compound  symmetry  system  method  remark  result
RuO2 (ruthenium dioxide)  P42/mnm  rutile-type structure, shear on (010) along [001], other stresses relaxed  DFT-r2SCAN  run without spin, though a magnetic state lies lower at the highest stress  change in volume when sheared to 1.4% strain 0.0 %; change in volume when sheared to 3.5% strain 0.0 %; change in volume when sheared to 7% strain 0.0 %; change in volume when sheared to 10.5% strain 0.0 %; change in volume when sheared to 14% strain 0.0 %; change in volume when sheared to 17.5% strain 0.1 %
WC  P-6m2  WC-type structure, in tension along [0001], other stresses relaxed  DFT-r2SCAN  past the first instability in r2SCAN  volume change at 30% tensile strain 19.0 %; volume change at 32.5% tensile strain 20.4 %; volume change at 35% tensile strain 21.5 %
TaSi2 (tantalum disilicide)  P6222  C40 phase, pure shear stress on the (11-20) plane in the [0001] direction  DFT-r2SCAN  -  change in volume when sheared to 22.8% strain 2.0 %; change in volume when sheared to 24.5% strain 2.4 %
Cu (copper)  Fm-3m  ordered substitutional alloy with Pd occupying 1/16 of the Cu sites, neutral Cu15Pd cell with Im-3m symmetry, [110] tension, lateral contraction and shears free to relax  DFT-r2SCAN  -  volume change at 1% tensile strain 0.3 %; volume change at 2.5% tensile strain 0.7 %; volume change at 5% tensile strain 1.2 %; volume change at 6.2% tensile strain 1.4 %; volume change at 7.5% tensile strain 1.5 %; volume change at 8.8% tensile strain 1.6 %